First-principles data

* SiOCH model surface of methylated a-SiO2 (2.8 Si-CH3/nm², 1.4 OH/nm²), reaction O-H* + CoCp(CO)2 → O-Co(CO)2* + CpH (CoCp(CO)2 = dicarbonyl(cyclopentadienyl)cobalt) at a full inhibitor layer of bis(dimethylamino)dimethylsilane (bound by SiMe2(NMe2)2 + H* → SiC4H12N* + C2H7N; 0.7 per nm²), 1.45 nm² cell: optB88-vdW//r2SCAN+rVV10 (remark: not checked against measurements; one patch of a glass that a learned potential made; the slab may have a lower form) TS energy relative to separated reactants 1.15 eV, activation barrier from the adsorbed state 1.89 eV, transition-state destabilization by the inhibitor (positive if raised), inhibited minus uninhibited surface at their respective best sites 0.34 eV, ΔE, separated reactants → adsorbed products 0.63 eV, reaction energy between isolated reactants and isolated products 1.75 eV
* bare Ru(0001) surface, reaction C2H3O2* + H2O → AcOH + OH* at a full inhibitor layer of acetic acid (bound by AcOH → C2H3O2* + ½ H2; 7.6 per nm²), 1.57 nm² cell: RPBE//r2SCAN+rVV10 (remark: r2SCAN+rVV10 missed its lab check on layers' densities and losses) TS energy relative to separated reactants 1.77 eV, ΔE, separated reactants → adsorbed products 1.64 eV, reaction energy between isolated reactants and isolated products 0.39 eV, desorption energy of the gaseous by-product -1.25 eV
* amorphous Si3N4 with 4.3 NH2 and 4.3 NH per 100 Å² of surface, reaction Ru(dmbd)(CO)3 → Ru(dmbd)(CO)2* + CO (Ru(dmbd)(CO)3 = tricarbonyl(2,3-dimethylbutadiene)ruthenium) at a full inhibitor layer of acetic acid (bound by AcOH + NH2* → C2H3O2* + NH3; 4.3 per nm²), less one molecule per cell,, 1.16 nm² cell: rev-vdW-DF2//r2SCAN+rVV10 (remark: not checked against measurements; an unconfirmed saddle; its edge-sharing tetrahedra may be unusually reactive; one patch of a glass that a learned potential made; the slab has a lower form) TS energy relative to separated reactants 1.42 eV, activation barrier from the adsorbed state 2.10 eV, transition-state destabilization by the inhibitor (positive if raised), inhibited minus uninhibited surface at their respective best sites 0.38 eV